First-principles data

* freestanding HfO₂ membrane with (112) faces and 8 cation layers, derived from the tetragonal P42/nmc polymorph, Miller indices referred to a 3.6 × 3.6 × 5.2 Å cell, 3 HF adsorbed per 36 Å² surface cell on each side: PBEsol on r2SCAN+rVV10 geometries (remark: not checked against measurements) energy of the crystal that it was cut from relative to the bulk monoclinic (P21/c) phase 134.8 meV per cation